Relaxed structures from a DFT study of interstitial Fe at the 30° Shockley partial in Ge (Fd-3m)

They can include metastable forms and reference structures, such as a clean host or a free molecule. Learned potentials proposed many of the starting structures, and made any amorphous part.

The defect in the dipole's cell (FeGe576, charge -1, net moment 3 μB), relaxed in r2SCAN:
577
Lattice="21.4749 -19.7064 0.976 20.3655 19.7064 -0.8394 0 0 16.0607" pbc="T T T"
Ge 12.516 9.424 -0.332
Ge 28.77 10.252 -0.283
Ge 17.224 6.145 -0.157
Ge 26.492 6.963 -0.192
Ge 26.471 9.413 -0.198
Ge 14.857 10.234 -0.203
Ge 14.889 12.703 -0.176
Ge 21.941 2.861 -0.051
Ge 17.279 3.687 -0.088
Ge 24.242 3.686 -0.082
Ge 24.187 6.14 -0.137
Ge 19.546 6.959 -0.13
Ge 19.527 9.418 -0.142
Ge 21.846 10.236 -0.141
Ge 21.855 12.694 -0.109
Ge 17.228 13.519 -0.111
Ge 24.169 13.515 -0.14
Ge 24.207 15.972 -0.07
Ge 17.313 15.979 -0.014
Ge 19.644 16.811 -0.001
Ge 19.744 -0.416 0.088
Ge 15.198 0.405 0.078
Ge 22.042 0.405 0.063
Ge 12.934 -0.43 0.161
Ge 12.967 -2.9 0.291
Ge 26.858 -2.866 0.273
Ge 29.326 -6.953 0.426
Ge 10.746 -6.301 0.461
Ge 10.739 -3.895 0.461
Ge 31.674 -3.639 0.491
Ge 8.41 -7.023 0.584
Ge 31.669 -6.119 0.556
Ge 6.143 -2.894 0.705
Ge 34.047 -2.839 0.895
Ge 6.204 -0.41 0.878
Ge 3.949 0.428 0.977
Ge 41.307 -0.423 1.118
Ge 39.026 0.422 1.179
Ge 4.231 2.887 1.198
Ge 34.265 -0.385 1.348
Ge 6.599 3.686 1.277
Ge 6.647 6.153 1.368
Ge 34.559 3.782 1.501
Ge 34.58 6.217 1.541
Ge 8.996 6.939 1.582
Ge 32.259 2.995 1.71
Ge 29.956 7.006 1.663
Ge 29.942 9.446 1.691
Ge 11.35 10.257 1.655
Ge 9.6 -0.652 1.797
Ge 11.435 2.81 1.757
Ge 13.754 3.67 1.84
Ge 13.712 6.136 1.753
Ge 27.665 6.15 1.799
Ge 16.041 6.958 1.836
Ge 16.032 9.421 1.817
Ge 25.313 10.229 1.819
Ge 25.314 12.678 1.847
Ge 18.457 2.863 1.943
Ge 25.413 2.866 1.925
Ge 20.768 3.682 1.945
Ge 27.708 3.695 1.85
Ge 20.712 6.138 1.887
Ge 23.024 6.957 1.872
Ge 23.002 9.411 1.862
Ge 18.36 10.237 1.864
Ge 18.38 12.698 1.898
Ge 20.706 13.518 1.911
Ge 30.095 -0.407 2.026
Ge 25.539 0.41 2.022
Ge 20.767 15.976 1.995
Ge 23.085 16.808 1.968
Ge 16.284 -0.42 2.138
Ge 23.242 -0.418 2.063
Ge 11.749 0.384 2.142
Ge 18.584 0.409 2.094
Ge 18.769 -16.812 2.193
Ge 21.089 -15.983 2.17
Ge 21.139 -13.525 2.246
Ge 21.054 -3.691 2.21
Ge 16.414 -2.875 2.226
Ge 23.363 -2.872 2.215
Ge 16.524 -12.684 2.306
Ge 23.464 -12.707 2.262
Ge 16.523 -10.235 2.332
Ge 23.479 -10.246 2.293
Ge 18.833 -9.418 2.292
Ge 25.808 -9.433 2.342
Ge 18.808 -6.964 2.28
Ge 25.795 -6.969 2.32
Ge 14.17 -6.165 2.349
Ge 21.12 -6.146 2.268
Ge 14.124 -3.711 2.295
Ge 28.081 -3.682 2.31
Ge 28.124 -6.147 2.404
Ge 9.582 -3.008 2.436
Ge 30.407 -2.831 2.408
Ge 32.242 0.64 2.357
Ge 30.492 -10.282 2.513
Ge 11.893 -9.46 2.454
Ge 11.879 -7.021 2.48
Ge 32.851 -6.969 2.592
Ge 7.255 -6.216 2.611
Ge 7.278 -3.778 2.657
Ge 35.195 -6.165 2.794
Ge 7.577 0.376 2.802
Ge 35.244 -3.696 2.887
Ge 37.615 -2.894 2.964
Ge 2.84 -0.426 2.981
Ge 0.559 0.418 3.042
Ge 37.9 -0.435 3.174
Ge 35.641 0.401 3.269
Ge 7.8 2.825 3.265
Ge 35.698 2.887 3.446
Ge 10.175 6.078 3.626
Ge 33.425 7.019 3.567
Ge 10.17 3.582 3.692
Ge 31.096 3.885 3.68
Ge 31.09 6.292 3.685
Ge 12.511 6.933 3.736
Ge 12.518 9.415 3.69
Ge 28.786 10.238 3.729
Ge 26.504 6.967 3.816
Ge 26.477 9.418 3.814
Ge 14.853 10.24 3.813
Ge 14.877 12.712 3.841
Ge 14.949 2.854 3.892
Ge 28.868 2.889 3.857
Ge 17.271 3.679 3.931
Ge 24.248 3.686 3.929
Ge 17.217 6.139 3.861
Ge 24.197 6.141 3.876
Ge 19.54 6.956 3.887
Ge 19.526 9.416 3.873
Ge 21.846 10.235 3.874
Ge 21.863 12.694 3.905
Ge 17.217 13.519 3.909
Ge 24.181 13.515 3.873
Ge 24.232 15.974 3.943
Ge 28.905 0.418 3.998
Ge 21.947 2.863 3.961
Ge 17.27 15.981 3.999
Ge 19.609 16.809 4.013
Ge 19.788 -0.413 4.091
Ge 26.638 -0.414 4.076
Ge 15.072 0.402 4.127
Ge 22.085 0.409 4.067
Ge 22.222 -16.816 4.169
Ge 17.635 -15.977 4.224
Ge 24.559 -15.987 4.192
Ge 17.583 -3.695 4.233
Ge 24.551 -3.696 4.239
Ge 19.881 -2.869 4.203
Ge 12.765 -0.456 4.24
Ge 17.67 -13.521 4.292
Ge 24.619 -13.526 4.273
Ge 19.985 -12.701 4.264
Ge 26.959 -12.715 4.341
Ge 19.991 -10.243 4.295
Ge 15.364 -9.42 4.35
Ge 22.311 -9.426 4.298
Ge 15.342 -6.971 4.344
Ge 22.288 -6.968 4.284
Ge 24.61 -6.154 4.311
Ge 17.646 -6.148 4.288
Ge 12.969 -2.902 4.314
Ge 26.867 -2.864 4.275
Ge 13.065 -10.259 4.432
Ge 26.984 -10.245 4.364
Ge 29.334 -6.949 4.438
Ge 29.324 -9.432 4.49
Ge 10.698 -6.171 4.485
Ge 31.674 -6.097 4.548
Ge 10.682 -3.709 4.494
Ge 31.688 -3.604 4.479
Ge 8.406 -7.021 4.599
Ge 6.189 -2.925 4.712
Ge 6.405 -0.459 4.825
Ge 34.078 -2.858 4.896
Ge 4.106 0.408 4.942
Ge 32.313 0.636 4.926
Ge 41.238 -0.425 5.171
Ge 38.955 0.416 5.241
Ge 4.255 2.878 5.202
Ge 34.456 -0.422 5.251
Ge 6.614 3.679 5.272
Ge 6.657 6.149 5.372
Ge 34.586 3.78 5.474
Ge 34.591 6.216 5.545
Ge 32.291 2.993 5.586
Ge 9.002 6.939 5.592
Ge 29.947 7.025 5.728
Ge 29.939 9.46 5.733
Ge 11.346 10.27 5.665
Ge 11.404 2.792 5.789
Ge 13.702 6.12 5.775
Ge 27.658 6.16 5.822
Ge 16.028 9.417 5.83
Ge 25.312 10.225 5.834
Ge 30.263 -0.365 5.925
Ge 25.408 2.87 5.945
Ge 13.737 3.65 5.863
Ge 27.699 3.707 5.859
Ge 20.714 6.139 5.899
Ge 16.033 6.951 5.852
Ge 23.027 6.956 5.883
Ge 23.002 9.409 5.876
Ge 18.359 10.233 5.878
Ge 18.383 12.694 5.908
Ge 25.309 12.674 5.868
Ge 20.709 13.517 5.921
Ge 18.462 2.864 5.956
Ge 20.772 3.683 5.958
Ge 20.764 15.977 5.996
Ge 23.09 16.809 5.969
Ge 16.322 -0.42 6.104
Ge 23.219 -0.417 6.107
Ge 18.611 0.41 6.077
Ge 25.509 0.416 6.077
Ge 18.755 -16.816 6.214
Ge 21.079 -15.983 6.191
Ge 21.049 -3.691 6.22
Ge 16.421 -2.875 6.234
Ge 23.355 -2.872 6.219
Ge 21.133 -13.524 6.264
Ge 16.53 -12.681 6.314
Ge 23.459 -12.702 6.28
Ge 16.524 -10.232 6.346
Ge 23.479 -10.241 6.309
Ge 18.835 -9.417 6.308
Ge 18.807 -6.963 6.299
Ge 25.802 -6.96 6.334
Ge 21.118 -6.147 6.284
Ge 14.131 -3.713 6.317
Ge 28.093 -3.661 6.317
Ge 11.576 0.359 6.267
Ge 11.893 -9.458 6.443
Ge 25.81 -9.426 6.359
Ge 11.884 -7.023 6.444
Ge 14.176 -6.165 6.357
Ge 28.134 -6.132 6.412
Ge 30.428 -2.801 6.395
Ge 30.493 -10.281 6.526
Ge 32.837 -6.95 6.601
Ge 7.248 -6.223 6.633
Ge 9.549 -2.998 6.587
Ge 7.257 -3.787 6.707
Ge 35.183 -6.16 6.819
Ge 35.222 -3.691 6.926
Ge 2.906 -0.424 6.934
Ge 7.391 0.413 6.929
Ge 37.586 -2.887 6.993
Ge 0.623 0.418 7.006
Ge 37.766 -0.418 7.233
Ge 9.529 -0.646 7.263
Ge 35.472 0.451 7.337
Ge 7.764 2.847 7.299
Ge 35.659 2.918 7.467
Ge 10.166 6.084 7.645
Ge 33.431 7.018 7.576
Ge 10.151 3.59 7.715
Ge 31.147 3.72 7.663
Ge 31.134 6.178 7.684
Ge 12.505 6.937 7.749
Ge 12.516 9.42 7.699
Ge 28.77 10.255 7.748
Ge 26.491 6.967 7.835
Ge 26.471 9.415 7.831
Ge 14.854 10.237 7.826
Ge 29.067 0.452 7.948
Ge 14.965 2.853 7.905
Ge 28.864 2.899 7.861
Ge 17.279 3.687 7.943
Ge 24.242 3.688 7.947
Ge 17.225 6.145 7.874
Ge 24.187 6.142 7.894
Ge 19.546 6.96 7.901
Ge 19.527 9.418 7.889
Ge 21.846 10.235 7.89
Ge 14.883 12.708 7.851
Ge 21.855 12.694 7.922
Ge 17.223 13.52 7.916
Ge 24.17 13.514 7.891
Ge 21.941 2.862 7.979
Ge 17.282 15.981 8.005
Ge 24.208 15.971 7.96
Ge 19.623 16.81 8.02
Ge 19.744 -0.415 8.119
Ge 26.757 -0.405 8.053
Ge 15.198 0.405 8.11
Ge 22.043 0.406 8.094
Ge 22.236 -16.817 8.175
Ge 17.617 -15.981 8.242
Ge 24.572 -15.989 8.195
Ge 24.536 -3.689 8.24
Ge 19.882 -2.87 8.221
Ge 12.934 -0.429 8.193
Ge 17.661 -13.522 8.309
Ge 24.625 -13.528 8.28
Ge 19.979 -12.702 8.281
Ge 26.965 -12.723 8.35
Ge 19.991 -10.244 8.31
Ge 22.311 -9.425 8.313
Ge 22.293 -6.966 8.297
Ge 17.637 -6.147 8.306
Ge 24.614 -6.149 8.322
Ge 17.581 -3.691 8.251
Ge 12.968 -2.899 8.323
Ge 26.845 -2.86 8.263
Ge 26.985 -10.251 8.377
Ge 13.049 -10.242 8.445
Ge 15.359 -9.425 8.365
Ge 15.332 -6.975 8.361
Ge 29.322 -9.433 8.504
Ge 29.325 -6.948 8.452
Ge 10.746 -6.3 8.492
Ge 10.74 -3.894 8.494
Ge 31.648 -3.592 8.491
Ge 8.41 -7.021 8.615
Ge 31.66 -6.088 8.563
Ge 6.143 -2.895 8.736
Ge 34.023 -2.839 8.929
Ge 6.203 -0.41 8.91
Ge 3.947 0.428 9.009
Ge 41.309 -0.425 9.139
Ge 39.029 0.418 9.196
Ge 4.231 2.886 9.228
Ge 34.296 -0.392 9.343
Ge 6.599 3.687 9.307
Ge 6.647 6.154 9.397
Ge 34.566 3.778 9.517
Ge 34.585 6.215 9.563
Ge 8.995 6.941 9.612
Ge 32.255 3.024 9.708
Ge 29.956 7.014 9.696
Ge 29.942 9.452 9.724
Ge 11.346 10.268 9.676
Ge 9.6 -0.652 9.829
Ge 11.435 2.81 9.789
Ge 13.712 6.136 9.784
Ge 27.663 6.163 9.829
Ge 16.031 9.424 9.846
Ge 13.754 3.67 9.872
Ge 27.706 3.712 9.877
Ge 20.712 6.138 9.918
Ge 16.04 6.96 9.866
Ge 23.025 6.957 9.904
Ge 23.002 9.411 9.893
Ge 18.359 10.24 9.894
Ge 25.313 10.228 9.85
Ge 18.377 12.701 9.927
Ge 25.314 12.678 9.878
Ge 20.703 13.52 9.94
Ge 30.094 -0.382 10.043
Ge 25.552 0.415 10.046
Ge 18.458 2.863 9.974
Ge 25.415 2.87 9.952
Ge 20.77 3.682 9.976
Ge 20.757 15.979 10.017
Ge 23.079 16.808 9.993
Ge 23.252 -0.415 10.091
Ge 18.585 0.409 10.125
Ge 18.768 -16.816 10.218
Ge 21.088 -15.985 10.198
Ge 21.06 -3.688 10.237
Ge 23.37 -2.87 10.238
Ge 16.285 -0.419 10.17
Ge 11.749 0.384 10.174
Ge 21.137 -13.527 10.275
Ge 16.527 -12.682 10.334
Ge 23.463 -12.709 10.292
Ge 23.476 -10.248 10.323
Ge 18.835 -9.417 10.321
Ge 18.811 -6.963 10.309
Ge 25.79 -6.971 10.349
Ge 21.123 -6.145 10.297
Ge 14.126 -3.71 10.327
Ge 28.014 -3.683 10.302
Ge 16.418 -2.875 10.258
Ge 32.271 0.657 10.272
Ge 16.524 -10.233 10.361
Ge 25.804 -9.435 10.372
Ge 14.171 -6.164 10.379
Ge 28.116 -6.146 10.428
Ge 30.306 -2.825 10.374
Ge 30.491 -10.279 10.542
Ge 11.895 -9.458 10.486
Ge 11.881 -7.02 10.511
Ge 9.581 -3.008 10.468
Ge 32.847 -6.953 10.602
Ge 7.255 -6.217 10.644
Ge 7.278 -3.778 10.689
Ge 35.193 -6.162 10.825
Ge 7.576 0.376 10.833
Ge 35.227 -3.693 10.922
Ge 37.604 -2.894 10.998
Ge 2.833 -0.426 11.011
Ge 0.55 0.417 11.072
Ge 37.912 -0.436 11.194
Ge 35.66 0.41 11.269
Ge 7.8 2.826 11.295
Ge 35.702 2.892 11.47
Ge 33.431 7.015 11.593
Ge 10.17 3.584 11.723
Ge 31.098 3.885 11.699
Ge 10.175 6.08 11.655
Ge 31.095 6.292 11.713
Ge 12.517 9.424 11.714
Ge 12.51 6.939 11.763
Ge 26.477 9.419 11.846
Ge 14.853 10.242 11.842
Ge 28.787 10.237 11.764
Ge 14.95 2.854 11.923
Ge 28.862 2.91 11.882
Ge 17.218 6.14 11.891
Ge 24.198 6.14 11.907
Ge 19.54 6.957 11.917
Ge 26.504 6.969 11.85
Ge 19.526 9.417 11.903
Ge 21.845 10.237 11.904
Ge 14.878 12.715 11.872
Ge 21.861 12.696 11.934
Ge 17.218 13.523 11.94
Ge 24.179 13.516 11.903
Ge 28.928 0.449 12.032
Ge 21.95 2.863 11.992
Ge 17.272 3.679 11.961
Ge 24.252 3.685 11.961
Ge 17.274 15.985 12.029
Ge 24.228 15.975 11.97
Ge 19.611 16.811 12.041
Ge 19.793 -0.413 12.121
Ge 26.657 -0.396 12.103
Ge 22.091 0.409 12.096
Ge 22.218 -16.817 12.199
Ge 17.637 -15.975 12.249
Ge 24.557 -15.988 12.221
Ge 19.89 -2.868 12.235
Ge 15.073 0.402 12.158
Ge 17.672 -13.519 12.321
Ge 24.617 -13.527 12.303
Ge 19.987 -12.699 12.293
Ge 19.992 -10.241 12.325
Ge 22.311 -9.425 12.328
Ge 22.29 -6.966 12.314
Ge 24.612 -6.152 12.342
Ge 17.648 -6.148 12.319
Ge 17.59 -3.694 12.264
Ge 24.547 -3.691 12.272
Ge 12.97 -2.903 12.345
Ge 26.857 -2.849 12.293
Ge 12.766 -0.456 12.271
Ge 26.957 -12.717 12.37
Ge 26.981 -10.247 12.394
Ge 15.366 -9.42 12.379
Ge 15.344 -6.971 12.374
Ge 31.499 -3.646 12.431
Ge 13.068 -10.262 12.461
Ge 29.319 -9.432 12.519
Ge 29.328 -6.947 12.466
Ge 10.698 -6.172 12.516
Ge 10.682 -3.709 12.525
Ge 8.406 -7.022 12.633
Ge 31.675 -6.109 12.574
Ge 6.186 -2.924 12.741
Ge 32.427 0.694 12.788
Ge 6.402 -0.458 12.856
Ge 34.168 -2.851 12.983
Ge 4.101 0.409 12.973
Ge 41.228 -0.422 13.205
Ge 4.254 2.878 13.232
Ge 34.572 -0.386 13.308
Ge 38.94 0.418 13.277
Ge 6.614 3.679 13.302
Fe 32.212 -1.584 13.389
Ge 6.657 6.15 13.402
Ge 34.588 3.773 13.506
Ge 32.285 2.99 13.612
Ge 34.592 6.212 13.575
Ge 9.003 6.942 13.621
Ge 11.348 10.278 13.691
Ge 11.404 2.792 13.818
Ge 13.701 6.124 13.803
Ge 29.953 7.013 13.762
Ge 29.943 9.451 13.766
Ge 13.736 3.652 13.892
Ge 27.702 3.706 13.896
Ge 20.715 6.138 13.929
Ge 27.659 6.158 13.856
Ge 16.033 6.951 13.882
Ge 23.027 6.956 13.914
Ge 16.028 9.417 13.859
Ge 23.001 9.409 13.906
Ge 18.359 10.233 13.908
Ge 25.312 10.225 13.866
Ge 18.383 12.694 13.939
Ge 25.308 12.674 13.899
Ge 30.228 -0.38 13.978
Ge 18.463 2.864 13.985
Ge 25.411 2.868 13.979
Ge 20.773 3.682 13.988
Ge 20.709 13.519 13.951
Ge 20.767 15.978 14.025
Ge 23.09 16.81 13.999
Ge 16.323 -0.421 14.134
Ge 23.224 -0.417 14.137
Ge 18.612 0.41 14.106
Ge 25.516 0.413 14.109
Ge 18.751 -16.814 14.244
Ge 21.076 -15.984 14.222
Ge 21.131 -13.526 14.295
Ge 16.532 -12.683 14.344
Ge 23.457 -12.705 14.311
Ge 23.475 -10.245 14.34
Ge 18.835 -9.418 14.339
Ge 18.808 -6.964 14.329
Ge 21.12 -6.147 14.316
Ge 14.132 -3.714 14.347
Ge 21.056 -3.691 14.256
Ge 16.422 -2.877 14.264
Ge 23.365 -2.872 14.261
Ge 11.576 0.359 14.296
Ge 16.524 -10.234 14.376
Ge 25.805 -9.433 14.39
Ge 25.797 -6.969 14.366
Ge 14.176 -6.167 14.387
Ge 28.127 -6.143 14.445
Ge 28.037 -3.674 14.353
Ge 11.895 -9.463 14.472
Ge 11.885 -7.027 14.474
Ge 30.368 -2.901 14.5
Ge 30.494 -10.277 14.555
Ge 32.849 -6.938 14.638
Ge 9.547 -2.998 14.616
Ge 7.247 -6.223 14.664
Ge 7.254 -3.787 14.737
Ge 35.2 -6.154 14.855
Ge 35.296 -3.685 14.988
Ge 37.633 -2.879 15.044
Ge 2.902 -0.422 14.966
Ge 0.616 0.418 15.04
Ge 7.391 0.414 14.958
Ge 9.529 -0.646 15.291
Ge 37.756 -0.406 15.284
Ge 7.764 2.848 15.329
Ge 35.466 0.495 15.42
Ge 35.666 2.948 15.516
Ge 33.43 7.009 15.607
Ge 10.152 3.591 15.744
Ge 31.145 3.681 15.715
Ge 10.166 6.085 15.675
Ge 31.139 6.151 15.718
Ge 12.505 6.94 15.778
Ge 14.965 2.854 15.933
Ge 28.859 2.868 15.894
Ge 29.056 0.413 16.001
Ge 26.744 -0.416 16.097
Ge 22.233 -16.816 16.206
Ge 24.571 -15.99 16.225
Ge 17.625 -15.969 16.277
Ge 17.665 -13.514 16.341
Ge 24.624 -13.529 16.311
Ge 19.982 -12.698 16.312
Ge 19.993 -10.241 16.341
Ge 22.312 -9.424 16.345
Ge 22.293 -6.966 16.329
Ge 17.636 -6.149 16.336
Ge 17.58 -3.693 16.281
Ge 24.544 -3.692 16.291
Ge 19.881 -2.871 16.252
Ge 26.965 -12.724 16.38
Ge 26.985 -10.253 16.407
Ge 15.358 -9.429 16.396
Ge 15.331 -6.979 16.392
Ge 24.615 -6.151 16.356
Ge 13.047 -10.249 16.476
Ge 29.322 -9.436 16.535
